1. added cobalt atom in amorphous SiO2 of low density, net charge -1, mean of per-cell minimum-energy sites: r²SCAN (remark: this method missed its lab check; the glass is a bond-switching model) shortest interatomic distance from Co 1.85 Å